Crystal & System & Functional & Nearest-neighbour distance dNN of I (neighbour: Al), charge +2 [Å] & Δr(I) from the lattice site, q = +2 [Å] & Nearest-neighbour distance dNN of I (neighbour: Al), charge 0 [Å] & Δr(I) from the lattice site, q = 0 [Å] \\
\hline
CuAu-I Ga0.5Al0.5As & I atom occupying an As lattice site, chemically ordered alloy & HSE06 & 2.78 & 0.02 & 2.74 & 0.14 \\